First-principles data

Y10PtAl3 [P63/mmc] by r²SCAN -> nearest neighbours (Y–Pt) 2.82 Å, nearest neighbours (Y–Al) 3.09 Å
cuprosklodowskite (CuU₂Si₂O₁₀(OH)₂·6H₂O) by r2SCAN+U -> nearest neighbours (H–O) 0.97 Å, nearest neighbours (Si–O) 1.61 Å, nearest neighbours (U–O) 1.81 Å, nearest neighbours (Cu–O) 1.95 Å
SmScO3 [Pnma] by r²SCAN -> nearest neighbours (Sc–O) 2.09 Å, nearest neighbours (Sm–O) 2.29 Å
Hf₃VFe₈ [R3m] by r²SCAN -> nearest neighbours (Fe–Fe) 2.44 Å, nearest neighbours (Hf–Fe) 2.83 Å, nearest neighbours (V–Fe) 2.86 Å